Computed values

According to harmonic transition-state theory on optB88-vdW//rev-vdW-DF2, the step Si3H8* → SiH3SiHSiH3* + H* on Cl-precovered CsCl-type RuSi(110) (Ru/Si termination, 7.2 Cl nm⁻²) (0.97 nm² of surface per periodic cell) (remark: the same calculation in rev-vdW-DF2 missed its lab check on clean surfaces' barriers; the surface itself rearranges; the layer rearranges into a higher form than its reference, and a lower one may exist; it may split as it lands; the barrier may be too high, as the path starts above the reactants' lowest state) has a log10 of the rate constant of the forward reaction in s⁻¹ at 200 °C of 3.3, a log10 of the rate constant of the forward reaction in s⁻¹ at 300 °C of 5.1 and a log10 of the rate constant of the forward reaction in s⁻¹ at 400 °C of 6.3.
At the DD-r2SCAN level, P on C's site next to interstitial C in 4H-SiC [P63mc] (on the hexagonal site of C, net spin 0 μB at charge +1 and 1 μB at charge 0) (remark: may be a broken-symmetry spin state; it has rearranged away from the named sites; the carrier moves to other atoms on the way, and a lower barrier may exist; such barriers missed their lab check, and real ones can be far lower) shows an Eb,p (classical, CC diagram, q = 0 before capture) of 1.31 eV.
According to detailed balance with unit sticking on rev-vdW-DF2, AlI3 on the θ-CuAl2(101) surface terminated by Al and Cu (remark: this method missed its lab check on binding energies) has a log10 of the thermal desorption rate constant k_des in s⁻¹ at 200 °C of -3.1, a log10 of the thermal desorption rate constant k_des in s⁻¹ at 300 °C of 0.4 and a log10 of the thermal desorption rate constant k_des in s⁻¹ at 400 °C of 2.7.
At the r2SCAN+rVV10 level, Mg,Ta-codoped polar orthorhombic ZrO2 (Pca2₁) with 3.12% Mg and 6.25% Ta on the cation sites (σ = 0, Zr29Ta2MgO64 SQS (one configuration), homogeneous P reversal through Pbcm, O anions traversing the metal planes) (remark: not checked against measurements) shows a transition-state energy for polarization switching, relative to the initial polar state of 128.1 meV per formula unit, an end-point energy difference of the switching path (final minus initial) at fixed dopant arrangement of -1.1 meV per formula unit and a Psp (half the switching charge along c) of 67.5 μC/cm2.
At the r2SCAN level, an O atom (bonded to 1 In and 2 Zn; 3.19 Å from the defect) at an O vacancy (charge 0; the missing O was bonded to 1 In and 3 Zn; nearest metals Zn at 1.8 Å, Zn at 1.9 Å, In at 2.2 Å, Zn at 2.8 Å and Zn at 3.4 Å) in amorphous indium zinc oxide with an atomic In:Zn ratio of 1:3 (remark: not checked against measurements; a learned potential made the glass; with the core hole its sign may differ) shows a ΔEB(O 1s, initial state) with respect to the pristine-film O average of -0.60 eV and an O 1s binding energy shift in the initial-state approximation, relative to the same atom without the defect of 0.14 eV.
At the r2SCAN ΔSCF on r2SCAN+rVV10 geometries level, a Si atom (bonded to H and 3 C) of intact adsorbed SiHMe3 on clean anatase TiO2(101) (coverage 0.86 × 10¹⁴ cm⁻²) (remark: its lab check passed, but had no case like this) shows a Si 2p3/2 core ionization energy (relative to the vacuum level of the surface with no adsorbate, calibrated using one experimental peak) of 105.84 eV.
According to rev-vdW-DF2, the reaction Sc(acac)3* + H* → Sc(acac)2* + Hacac* on Sc/Si-terminated ScSi(010) (axes c < a < b) (Hacac: acetylacetone (enol), acac: acetylacetonate) has a Sc-O separation at the saddle point for the dissociating bond of 4.11 Å, a dTS(O-H), forming bond of 1.32 Å, an imaginary frequency of the transition state (magnitude, rigid slab) of 1192 1/cm, a transition-state net Bader charge of the adsorbate of -2.52 e and a change in forward activation energy on including zero-point energy of -0.02 eV.
According to ωB97X-D3(BJ), gas-phase ligand exchange between IrH2F4 and BH3 to form IrH3F3 and BH2F (remark: a species has a lower, rearranged form; a species is a high-lying quartet, not what would really form) has an Ir-H distance (new bond, first product) of 1.58 Å, a MBO of the newly formed Ir–H bond in product 1 of 0.85 and a Hirshfeld atomic charge of iridium in product 1 of 0.54 e.
At the r2SCAN-D4/SMD//B3LYP-D4 level, the aqueous cleavage of the Si-Si bond of SiH(OH)-SiH2 in the ring SiH(OH)(SiH2)5 (a cluster model of amorphous silicon) by OH⁻ (3 further explicit waters, etchant at 1 mol/L, associative path) (remark: this method missed its lab check) shows an activation free energy at 25 °C (largest rise from the reactants or any earlier minimum) of 57.4 kJ mol⁻¹ and a log₁₀(k_TST/s⁻¹) per bond (25 °C, [etchant] = 1 M) of 2.7.
At the r2SCAN with half a core hole level, an O atom (neighbours Ga at 1.83 Å (which has 4 O), Zn at 1.90 Å (3 O), In at 2.10 Å (5 O); 2.88 Å from the defect) at an O vacancy (charge +2; the missing O was bonded to 2 Ga and 1 Zn; nearest metals Ga at 2.5 Å, Ga at 2.9 Å, Zn at 3.0 Å, Ga at 3.6 Å and In at 3.8 Å) in low-density amorphous InGaZnO4 (4.75 g/cm³) (1 eV smearing, energy calibration from the experimental ZnO peak position) (remark: not checked against measurements; a learned potential made the glass) shows an O K-edge XAS peak cross-section (1st of 4 peaks) of 1.36 Mb, a X-ray absorption cross-section σ at the 2nd of 4 O K-edge peaks of 0.76 Mb, an O K-edge XANES peak cross-section (peak 3 of 4) of 0.52 Mb and an O K-edge XAS peak cross-section (peak 4 of 4) of 0.45 Mb.
At the TASK on r2SCAN geometries level, F-43m AlP containing 3.8×10²⁰ cm⁻³ of Be_Al defects (1.56% of Al sites) (neutral dopants in a periodic supercell, undoped r2SCAN lattice parameters, without SOC) (remark: not checked against measurements) shows a number of free holes contributed by each dopant atom of 1.
According to r2SCAN+rVV10, antipolar o-HfO2 (Pbca) with 6.25% of cation sites occupied by Ca and 12.5% by Ta (cell and ions relaxed to zero stress, single Hf26Ta4Ca2O64 SQS cell) has a V per cation of 32.91 Å^3.